According to r²SCAN+rVV10, Be on Bi's site in rhombohedral Bi2Se3 (R-3m) has a distance from the Be atom to its nearest neighbour, Se (charge -1) of 2.19 Å and a displacement of the Be atom from the lattice site (charge -1) of 1.05 Å.